Simulation summary

- Mg2Si (Fm-3m), neutral Mg vacancy, 24-atom cell, Si-rich: SCAN (remark: doubtful) ΔE_f 1.8 eV
- KMgBi (P4/nmm), (100) surface, 9.7 Å film: BLYP electron affinity (EA) 2.2 eV
- InGa2As3 (Cm), Te substituting for As (next to 4 Ga), under +0.8% of biaxial strain in the (10-10) plane ({211} on the underlying cubic axes), 1 in 12: DFT (PBE) computed energy separation between the highest filled and lowest empty states 0.000 eV
- ThPt₃ (P6₃/mmc): DFT (PBEsol) computed E_g 0.0 eV
- ferroelectric lithium metaniobate: PET-MAD-S 1.6 (machine-learned potential) elastic tensor component C44 53.68 GPa, Poisson's ratio (Voigt–Reuss–Hill average) 0.257, polycrystalline P-wave velocity 6.412 km/s, transverse sound velocity v_t of the polycrystalline aggregate 3.667 km/s, Debye temperature from elastic wave velocities 553.5 K [measured: C44 = 60 GPa (single crystal), Poisson's ratio = 0.25, longitudinal speed of sound = 7.4 km/s, transverse speed of sound = 3600 m/s (single crystal, quasi-shear wave, about 5 deg from Z axis in Y-Z plane), Debye temperature = 560 K (calorimetric, approximate; same value from elastic constants)]
- AlPO4 (I-4): DFT (PBEsol) reciprocal of the direction-averaged inverse hole effective mass 3.760 m₀
- Sn₂ZrPtS₄Se₄, neutral tin-site vacancy in a sheet, 36-atom supercell, referenced to the pure elements: r²SCAN+rVV10 (remark: doubtful: it includes the strain energy of another functional's geometry) ΔE_f 3.8 eV
- B2 ScAl (Pm3̄m), substitutional tungsten on the scandium site, on 1 of 16 sublattice sites: DFT-LDA electronic density of states near the Fermi level (within about 0.4 eV) 0.688 states/eV per atom